Simulation summary

Al(Me-amd) adsorbed on Ru(10-15), Me-amd: N,N'-dimethylacetamidinate by rev-vdW-DF2 -> shortest bond from adsorbate Al to surface Ru 2.52 Å, shortest bond from adsorbate N to surface Ru 2.07 Å, shortest bond from adsorbate C to surface Ru 2.26 Å, longest Al-N bond length within the adsorbate 2.03 Å, longest C-N bond length within the adsorbate 1.47 Å, Al-C bond length within the adsorbate 2.48 Å
TMA precursor adsorbed on bare RuAl(110), coverage 1.00 per nm², intact by rev-vdW-DF2 -> shortest bond from adsorbate Al to surface Ru 2.52 Å